Calculated properties

TS1 for In–O cleavage by H3PO4 in the In2O3 cluster model In(OH)2(H2O)-OIn(OH)2(H2O) in aqueous solution, 3 further explicit waters, etchant at 1 mol/L, a path on which the metal first binds the new group; at this point: In-O forms by ωB97M-V/SMD//B3LYP-D4 => bond order (Wiberg) of the In–O linkage to the departing fragment 0.40, IAO partial charge of the central In 1.60 e, IAO charge on the leaving O -0.91 e, Wiberg bond order (WBO) of the forming indium–oxygen bond 0.10